amorphous Se<sub>0.41</sub>Ge<sub>0.23</sub>Sb<sub>0.18</sub>Si<sub>0.18</sub>
functional: r2SCAN+rVV10
remark: a learned potential made the glass; this method failed its lab check; its conductivities tend to be low
vibrational thermal conductivity at 100 K in the Allen–Feldman model: 0.142 W/m-K
vibrational thermal conductivity at 150 K in the Allen–Feldman model: 0.151 W/m-K
vibrational thermal conductivity at 200 K in the Allen–Feldman model: 0.155 W/m-K
vibrational thermal conductivity at 250 K in the Allen–Feldman model: 0.157 W/m-K
vibrational thermal conductivity at 400 K in the Allen–Feldman model: 0.160 W/m-K
vibrational thermal conductivity at 500 K in the Allen–Feldman model: 0.161 W/m-K

amorphous S<sub>0.5</sub>Ge<sub>0.24</sub>Te<sub>0.18</sub>Sb<sub>0.08</sub>
functional: r2SCAN+rVV10
remark: a learned potential made the glass; this method failed its lab check; its conductivities tend to be low
vibrational thermal conductivity at 100 K in the Allen–Feldman model: 0.142 W/m-K
vibrational thermal conductivity at 150 K in the Allen–Feldman model: 0.155 W/m-K
vibrational thermal conductivity at 200 K in the Allen–Feldman model: 0.162 W/m-K
vibrational thermal conductivity at 250 K in the Allen–Feldman model: 0.165 W/m-K
vibrational thermal conductivity at 400 K in the Allen–Feldman model: 0.170 W/m-K
vibrational thermal conductivity at 500 K in the Allen–Feldman model: 0.172 W/m-K